Calculated properties

Calculations on Heusler Pd2ZrAl (Fm-3m) with RPBE (remark: not checked against measurements; the lattice has imaginary phonons at 295 K in one or more functionals) yield a Sharvin conductance per unit area through the (001) plane of 0.595 ×10¹⁵ S/m², a Sharvin conductance per unit area through the (110) plane of 0.657 ×10¹⁵ S/m², a Sharvin conductance per unit area through the (111) plane of 0.707 ×10¹⁵ S/m² and an average Sharvin conductance per unit area over all plane orientations of 0.661 ×10¹⁵ S/m².
Calculations on polar orthorhombic (Pca21) HfO2 with Y on 12.5% of the cation sites and compensating vacancies on 3.12% of the O sites, with the dopants clustered on neighbouring sites (stress-free, Hf28Y4O62 cell) with r²SCAN yield an εr^S (static, mean) of 25.6, a low-frequency dielectric constant along [100], the long axis, at constant strain of 20.7, a static dielectric constant along b at fixed strain of 24.1 and a low-frequency dielectric constant along [001], the polar axis, at constant strain of 32.1.